Simulation summary

monoclinic HfO2 in P2_1/c, monoclinic, substitutional arsenic on the hafnium site, charge 0, spin 1/2, about C1 symmetry, nucleus: Hf with 7 O at 2.03 to 2.24 Å, 3.69 Å from the atom with the most spin by DD-PBE0 on HSE06 geometries (remark: this charge is never the stable one) -> net spin on the atom (in its Voronoi cell) 0.007 electrons
Si, rhenium interstitial defect, charge 0, spin 1/2, about D2 symmetry, nucleus: Si with 4 Si at 2.35 to 2.36 Å, 4.5 Å from the atom with the most spin, mean of 4 alike, the lower in isotropic coupling's size of 2 such by DD-PBE0 on HSE06 geometries (remark: sensitive to the k-mesh) -> net spin on the atom (in its Voronoi cell) 0.006 electrons
4H-SiC in P63mc, vacancy of C next to a vacancy of Si, 4H polytype, charge 0, spin 1, on the hexagonal site of Si and the quasi-cubic site of C, about Cs symmetry, nucleus: Si with 4 C at 1.83 to 1.90 Å, 1.83 Å from the atom with the most spin by DD-PBE0 on HSE06 geometries (remark: the ground state is unsure) -> net spin on the atom (in its Voronoi cell) 0.017 electrons
zinc-blende InP in F-43m, interstitial P, charge 0, spin 1/2, about Cs symmetry, nucleus: In with 5 P at 2.53 to 2.93 Å, 2.93 Å from the atom with the most spin, mean of 2 alike by DD-PBE0 on HSE06 geometries -> net spin on the atom (in its Voronoi cell) 0.016 electrons
alpha-quartz SiO2 in P3221, Ir on Si's site, charge +2, spin 1/2, about C2 symmetry, nucleus: Si with 4 O at 1.58 to 1.74 Å, 3.23 Å from the atom with the most spin, mean of 2 alike by PBEsol on HSE06 geometries -> net spin on the atom (in its Voronoi cell) 0.001 electrons
hexagonal La2O3 in P-3m1, trigonal, substitutional fluorine on the oxygen site, charge 0, spin 1/2, on the O site with 6 La at a mean 2.73 Å, about C3v symmetry, nucleus: La with 7 O at 2.35 to 2.73 Å, 3.88 Å from the atom with the most spin, mean of 3 alike by hybrid DFT (HSE06) (remark: this charge is never the stable one; the defect's images may have set the spin's place) -> net spin on the atom (in its Voronoi cell) 0.001 electrons
zinc-blende SiGe in F-43m, vacancy of Ge next to a vacancy of Si, an ordered alloy, charge -2, spin 1, about Cs symmetry, nucleus: Si with 3 Ge at 2.41 to 2.51 Å, 4.33 Å from the atom with the most spin, mean of 2 alike by hybrid DFT (HSE06) -> net spin on the atom (in its Voronoi cell) 0.027 electrons, net s spin on the atom (in its PAW sphere) 0.004 electrons, net p spin on the atom (in its PAW sphere) 0.008 electrons
zinc-blende GaAs in F-43m, vacancy of Ga, charge 0, spin 3/2, about C3v symmetry, nucleus: Ga with 4 As at 2.45 to 2.47 Å, 2.46 Å from the atom with the most spin, mean of 3 alike by hybrid DFT (HSE06) -> net spin on the atom (in its Voronoi cell) 0.022 electrons, net s spin on the atom (in its PAW sphere) -0.002 electrons, net p spin on the atom (in its PAW sphere) 0.009 electrons, net d spin on the atom (in its PAW sphere) 0.009 electrons
GaP, gallium-site vacancy, charge -1, spin 1, about C3v symmetry, nucleus: Ga with 4 P at 2.36 to 2.37 Å, 4.61 Å from the atom with the most spin, mean of 3 alike by DD-PBE0 on HSE06 geometries -> net spin on the atom (in its Voronoi cell) -0.001 electrons
ZrHfO4 in Pc, monoclinic, substitutional antimony on the hafnium site, polar orthorhombic phase, Hf and Zr in alternate (001) planes, charge -2, spin 1/2, about C1 symmetry, nucleus: Hf with 7 O at 2.01 to 2.22 Å, 3.44 Å from the atom with the most spin by PBEsol on HSE06 geometries (remark: this charge is never the stable one; a lower, rearranged state exists) -> net spin on the atom (in its Voronoi cell) 0.018 electrons
anatase TiO2 in I41/amd, Fe on Ti's site, charge -1, spin 5/2, about D2d symmetry, nucleus: Fe with 6 O at 1.98 to 2.04 Å, part of the defect and with the most spin by r2SCAN on HSE06 geometries -> net spin on the atom (in its Voronoi cell) 4.150 electrons
sinoite (Si2N2O), substitutional fluorine on the oxygen site complexed with a silicon-site vacancy, charge -1, spin 1, about C1 symmetry, nucleus: Si with 1 O at 1.62 Å and 3 N at 1.69 to 1.74 Å, 3.41 Å from the atom with the most spin by PBEsol on HSE06 geometries -> net spin on the atom (in its Voronoi cell) 0.004 electrons
β-Si3N4 in P63/m, interstitial Ti, charge +2, spin 1, about S6 symmetry, nucleus: Si with 4 N at 1.70 to 1.77 Å, 2.84 Å from the atom with the most spin, mean of 6 alike by PBEsol on HSE06 geometries -> net spin on the atom (in its Voronoi cell) 0.016 electrons
β-Ga2O3, substitutional cobalt on the gallium site, charge -1, spin 3/2, on the Ga site with 6 O at a mean 2.00 Å, about Cs symmetry, nucleus: O with 2 Ga at 1.80 to 1.89 Å and 1 Co at 2.05 Å, 2.05 Å from the atom with the most spin, mean of 2 alike by r2SCAN on HSE06 geometries -> net spin on the atom (in its Voronoi cell) 0.052 electrons
rutile SnO2 in P4_2/mnm, tetragonal, substitutional iron on the tin site, charge -1, spin 5/2, about D2h symmetry, nucleus: Sn with 6 O at 2.03 to 2.08 Å, 3.69 Å from the atom with the most spin, mean of 8 alike by hybrid DFT (HSE06) -> net spin on the atom (in its Voronoi cell) 0.003 electrons, net s spin on the atom (in its PAW sphere) 0.001 electrons, net p spin on the atom (in its PAW sphere) 0.002 electrons, net d spin on the atom (in its PAW sphere) 0.002 electrons, net f spin on the atom (in its PAW sphere) 0.001 electrons
bixbyite In2O3, substitutional nitrogen on the oxygen site complexed with a fluorine interstitial defect, charge -1, spin 1/2, about C1 symmetry, nucleus: In with 5 O at 2.14 to 2.29 Å and 1 N at 2.18 Å, 2.18 Å from the atom with the most spin by r2SCAN on HSE06 geometries (remark: a lower, rearranged state exists) -> net spin on the atom (in its Voronoi cell) -0.006 electrons